Calculated properties

formula; space group; case; method; remark; result
barite-type strontium sulfate; -; O self-interstitial; r2SCAN with HSE06 band edges; -; "unpaired-spin count for q = +2 0.00; unpaired-spin count for q = +1 1; unpaired-spin count for q = 0 0.00; unpaired-spin count for q = -2 0.00"
ZrSnS3; Pnma; Sb replacing Sn; r2SCAN+rVV10 with HSE06 band edges; further charges may be stable; "unpaired-spin count for q = +1 0.00; unpaired-spin count for q = 0 1"